Calculated properties

| Compound | Space group | System | Theory | Remark | Specific surface energy [J m⁻²] |
|---|---|---|---|---|---|
| K2SbBr5 (100) | C2 | slab thickness = 11.8 Å | PBEsol | - | 0.14 |
| Cd2HgSSe2 (110) | Cmc21 | slab thickness = 12.8 Å | r2SCAN+D3(BJ)-ATM | - | 0.36 |
| B27 TiSi (110) | - | slab thickness = 9.5 Å | LDA | doubtful: it includes the strain energy of another functional's geometry | 2.18 |
| MnPdGa2 | P4/mmm | (110) surface, 5.9 Å film | HSE12s | doubtful: it includes the strain energy of another functional's geometry | 0.68 |
| Hf5Mn4Fe (101) | P4/mmm | slab thickness = 12.2 Å | r2SCAN | - | 1.82 |
| BaIr8P4 | I4/m | (110) surface, 7.3 Å film | r2SCAN | - | 1.85 |
| La3IrSn3Ge2 (10-10) | P-62m | slab thickness = 6.6 Å | PET-OMat-S (machine-learned potential) | - | 0.53 |
| Ge2Si7C (11-20) | R3m | slab thickness = 3.7 Å | PET-OMAD-S (machine-learned potential) | - | 0.88 |
| SrRuIrGa2 (100) | I-4m2 | slab thickness = 10.6 Å | HSE03 | doubtful: it includes the strain energy of another functional's geometry | 1.52 |
| TiTaCN | R3m | (11-20) surface, 7.7 Å film | optB88-vdW | doubtful: it includes the strain energy of another functional's geometry | 3.34 |
| Fe8Al2Si (100) | C2/m | slab thickness = 15.0 Å | HSE06 | doubtful: it includes the strain energy of another functional's geometry | 1.42 |
| L12 PdCu3 (311) | Pm-3m | slab thickness = 6.6 Å | PBEsol | - | 1.96 |
| Cs2HfCl4Br2 | C2/m | (100) surface, 12.7 Å film | PET-MAD-S 1.6 (machine-learned potential) | - | 0.12 |
| BaZn2AsSb | P4/nmm | (100) surface, 4.8 Å film | HSE06 | doubtful: it includes the strain energy of another functional's geometry | 0.44 |
| BaRuP (101) | P4/nmm | slab thickness = 11.2 Å | r2SCAN+SOC | doubtful: it includes the strain energy of another functional's geometry | 0.93 |
| LaCu2SnSb (110) | P4/nmm | slab thickness = 6.6 Å | r2SCAN+SOC | doubtful: it includes the strain energy of another functional's geometry | 0.90 |
| CrRh2 (101) | I4/mmm | slab thickness = 12.9 Å | PBEsol | - | 2.81 |
| Y2Mo2Ge2C (100) | C2/m | slab thickness = 4.6 Å | MACE-MPA-0 (machine-learned potential) | - | 2.36 |
| Au5Cu (10-10) | P-62m | slab thickness = 8.5 Å | PBEsol | - | 1.27 |
| AuGaSe2 (100) | Pna21 | slab thickness = 10.1 Å | PBEsol | - | 0.24 |
| Li4BaBi2 | R-3m | (10-10) surface, 7.0 Å film | r2SCAN+D3(BJ) | doubtful: the cells may differ in a second way, such as a distortion that only some of them made, so their differences needn't come from the stated change | 0.85 |
| La2YNi (110) | P4mm | slab thickness = 7.4 Å | PET-OMat-S (machine-learned potential) | - | 0.66 |
| GeSi8C | R3m | (11-20) surface, 7.4 Å film | mBEEF | doubtful: it includes the strain energy of another functional's geometry | 1.24 |
| Y3GaSe2 | Immm | (010) surface, 11.5 Å film | HSE06 | doubtful: it includes the strain energy of another functional's geometry | 0.68 |
| Rh2ZnGe (110) | P4/mmm | slab thickness = 8.5 Å | r2SCAN | - | 1.23 |
| MnCoCdSi | P4mm | (110) surface, 3.9 Å film | r2SCAN+rVV10 | doubtful: it includes the strain energy of another functional's geometry | 1.61 |
| SrMgAu (010) | Pnma | slab thickness = 6.7 Å | r2SCAN | - | 0.74 |
| TaW4 (100) | I4/m | slab thickness = 10.7 Å | LDA | doubtful: it includes the strain energy of another functional's geometry | 4.22 |
| TiTa2Ru4Al | R-3m | (11-20) surface, 10.9 Å film | rMS-RPBEl | doubtful: it includes the strain energy of another functional's geometry | 2.58 |
| Pt6Ga8Ge (0001) | R-3 | slab thickness = 10.5 Å | PET-OMAD-S (machine-learned potential) | - | 1.11 |
| Na3Ca2BiO6 (001) | Fddd | slab thickness = 10.0 Å | PBEsol | - | 0.96 |
| CaLa2HfO6 | P21/c | (010) surface, 9.0 Å film | r2SCAN | - | 1.13 |